First-principles data

According to harmonic transition-state theory on rev-vdW-DF2, the reaction of adsorbed cyclo[C(CH3)CH(O)CHCCH] with adsorbed O to adsorbed cyclo[C(CH3)CCCHCH(O)] and OH on Ir(100) (remark: this method missed its lab check on barriers) has a log10 of the forward rate coefficient in s⁻¹ per surface site at 200 °C, for unit coverages of the reactants of 0.0, a log10 of the forward rate coefficient in s⁻¹ per surface site at 300 °C, for unit coverages of the reactants of 2.3, a log10 of the forward rate coefficient in s⁻¹ per surface site at 400 °C, for unit coverages of the reactants of 3.9 and a log₁₀(k_−1/s⁻¹), reverse step, per site with θ = 1 for each reacting adsorbate, T = 300 °C of 1.4.